1. NbPdSi (space group Pnma): r2SCAN meta-GGA formation enthalpy -0.7 eV/atom
2. orthorhombic tin difluoride: r2SCAN meta-GGA formation enthalpy -2.4 eV/atom; vs expt.: SnF2 (monoclinic, C2/c): formation enthalpy -649 kJ/mol
3. Y2NiPt (space group Fm-3m): r2SCAN meta-GGA formation enthalpy -0.8 eV/atom
4. lanthanum oxytelluride (La$_2$O$_2$Te) (space group I4/mmm): r2SCAN meta-GGA formation enthalpy -3.3 eV/atom